m-HfO2, magnesium interstitial (Mg_i) by DD-RSH-CAM → nearest-neighbor Mg-O distance (charge state +2) 1.88 Å, nearest-neighbor Mg-O distance (charge state +1) 1.89 Å, nearest-neighbor Mg-O distance (charge state 0) 1.86 Å